{"compound": "Cu6Al", "space_group": "R-3m", "system": "(10-11) surface, 11.2 Å film", "method": "PET-MAD-S 1.6 (machine-learned potential)", "specific surface energy [J/m2]": 1.44}
{"compound": "Cr2GaC", "space_group": "R3m", "system": "(11-20) surface, 7.1 Å film", "method": "GGA-PBEsol", "electron work function [eV]": 4.18}
{"compound": "Si3C", "space_group": "R3", "system": "neutral Si vacancy (site 1 of 5), 48-atom cell", "method": "r2SCAN+D3(BJ)", "remark": "doubtful: a label or description may not fit the structure that was computed", "theoretical largest gap near E_F [eV]": 0.533, "theoretical ε(lowest unoccupied) − ε(highest occupied) [eV]": 0.000}
{"compound": "VCs2Br6", "space_group": "#225", "method": "r2SCAN+rVV10", "theoretical largest gap near E_F [eV]": 1.340, "theoretical ε(lowest unoccupied) − ε(highest occupied) [eV]": 0.000}
{"compound": "SnBr2", "space_group": "P63/m", "system": "(10-10) surface, 14.3 Å film", "method": "r²SCAN", "average distance from each atom to its closest neighbor [Å]": 2.782, "film thickness (nucleus to nucleus) [Å]": 13.88, "shortest interatomic distance [Å]": 2.689}
{"compound": "Nb4BSi", "space_group": "#124", "system": "vanadium dopant on a niobium site, sublattice concentration 1/16", "method": "HSE", "remark": "doubtful: the cells may differ in a second way, such as a distortion that only some of them made, so their differences needn't come from the stated change", "average DOS within approximately ±0.4 eV of the Fermi level [states/eV per atom]": 0.376}
{"compound": "Au8Ca3Si3", "space_group": "#2", "system": "point defect Pd_Au (site 4 of 4), sublattice concentration 1/16", "method": "SevenNet-l3i5 (machine-learned potential)", "energy of substitution [eV]": -0.62}
{"compound": "CeSiO4", "space_group": "I41/amd", "system": "(110) surface, 4.9 Å film", "method": "r²SCAN", "electron affinity (EA) [eV]": 5.85}
{"compound": "Al5GaLa2", "space_group": "#38", "method": "GGA-PBEsol", "bulk modulus K [GPa]": 68}
{"compound": "TiHf2SiC4", "space_group": "#156", "system": "(11-20) surface, film 6.8 angstroms in thickness", "method": "GGA-PBEsol", "theoretical bandgap [eV]": 0.70}
{"compound": "Al2Sc3YN6", "space_group": "#6", "method": "PET-MAD-S 1.6 (machine-learned potential)", "G_H [GPa]": 96.01, "VRH Young's modulus [GPa]": 235.1, "maximum phonon frequency at Γ (simulation cell) [cm-1]": 751.0, "mixing enthalpy with respect to P2/m YSc5N6 and P2/m YAl5N6 [meV per atom]": 77.02, "isotropic Poisson ratio (VRH)": 0.224, "polycrystalline longitudinal sound velocity [km s⁻¹]": 7.900}
{"compound": "Ag4CoSc5", "space_group": "#123", "system": "(110) surface, film 4.6 angstroms in thickness", "method": "r²SCAN", "remark": "doubtful", "magnetization M [Bohr magnetons per atom]": 0.05}
{"compound": "thallium nickelate (TlNiO3)", "space_group": "#62", "method": "HISS", "average DOS within approximately ±0.4 eV of the Fermi level [states/eV per atom]": 0.093, "spin polarisation near the Fermi level [%]": 100, "max. atomic spin moment m_s [Bohr magnetons]": 1.279}
{"compound": "MgZnTe2", "space_group": "Pna21", "system": "(010) surface, 4.4 Å film", "method": "HISS", "theoretical minimum direct band gap [eV]": 4.024}
{"compound": "Al5AgTi4", "space_group": "#123", "system": "(110) surface, film 6.0 angstroms in thickness", "method": "r2SCAN+D3(BJ)", "average DOS within approximately ±0.2 eV of the Fermi level [states/eV per atom]": 0.996}
{"compound": "ZnAg3Y4", "space_group": "#123", "system": "(110) surface, film 10.1 angstroms in thickness", "method": "r2SCAN+D3(BJ)", "average DOS within approximately ±0.2 eV of the Fermi level [states/eV per atom]": 0.867}
{"compound": "GaZn4Ba5", "space_group": "#123", "system": "(110) surface, film 5.6 angstroms in thickness", "method": "PET-MAD-S 1.6 (machine-learned potential)", "specific surface energy [J/m2]": 0.44}
{"compound": "alpha-UH2O4", "system": "point defect O_i^{0}, 56-atom supercell", "method": "r2SCAN+D3(BJ)", "theoretical largest gap near E_F [eV]": 1.941, "theoretical ε(lowest unoccupied) − ε(highest occupied) [eV]": 1.941}
{"compound": "K2CdGeSe4", "space_group": "I-42m", "system": "(100) surface, 7.9 Å film", "method": "HISS", "electron affinity (EA) [eV]": 3.12}
{"compound": "TiTaCN", "space_group": "R3m", "system": "(11-20) surface, 9.2 Å film", "method": "BEEF-vdW", "remark": "doubtful: it includes the strain energy of another functional's geometry", "specific surface energy [J/m2]": 2.95}
{"compound": "TaTe2Br2", "space_group": "#12", "method": "GGA-PBEsol", "atomic volume [A^3/atom]": 27.4}
{"compound": "GaInO3 II", "system": "point defect Lu_In, sublattice concentration 1/6", "method": "r2SCAN+D3(BJ)", "energy of substitution [eV]": -4.78}
{"compound": "InGa6P2As5", "space_group": "Cm", "method": "HSE", "theoretical largest gap near E_F [eV]": 1.490, "theoretical ε(lowest unoccupied) − ε(highest occupied) [eV]": 1.490}
{"compound": "hexagonal tungsten mononitride", "space_group": "#187", "system": "point defect As_W, sublattice concentration 1/18", "method": "r²SCAN", "lattice parameter along the a axis [Å]": 2.859, "lattice constant c [Å]": 2.910, "mean dopant–neighbour distance over the 6 closest atoms [Å]": 2.342, "change in average atomic volume [%]": 1.153}
{"compound": "MgY3Zn4", "space_group": "R-3m", "system": "neutral Y-on-Zn antisite (14-fold site), 32-atom cell, from the pure elements", "method": "GGA-PBEsol", "formation energy E_f [eV]": 1.80}
{"compound": "Zr5Fe4Rh", "space_group": "P4/mmm", "system": "(110) surface, 4.5 Å film", "method": "r²SCAN", "electron work function [eV]": 3.72}
{"compound": "Sc4NS", "space_group": "#12", "system": "(010) surface, film 5.0 angstroms in thickness", "method": "r²SCAN", "electron work function [eV]": 3.06}
{"compound": "Pt2NiCo2", "space_group": "#38", "method": "EAM (force field)", "transverse acoustic velocity v_T in polycrystalline form [km s⁻¹]": 1.980, "Debye temperature Θ_D from the average sound velocity [K]": 287.1}
{"compound": "In2La4O", "space_group": "#139", "system": "(100) surface, film 9.8 angstroms in thickness", "method": "r2SCAN+D3(BJ)", "electron work function [eV]": 2.62}
{"compound": "HfTi3C2N2", "space_group": "P4mm", "method": "HSE", "average DOS within approximately ±0.2 eV of the Fermi level [states/eV per atom]": 0.213}
{"compound": "δ′-niobium nitride", "space_group": "#194", "system": "point defect Cd_Nb, sublattice concentration 1/18", "method": "PET-OMat-S (machine-learned potential)", "energy of substitution [eV]": 3.81}
{"compound": "MoMn2Al", "space_group": "Fm-3m", "system": "(110) surface, 6.2 Å film", "method": "GGA-PBEsol", "average DOS within approximately ±0.2 eV of the Fermi level [states/eV per atom]": 0.894, "spin polarisation near the Fermi level [%]": -14.99, "max. atomic spin moment m_s [Bohr magnetons]": 2.104}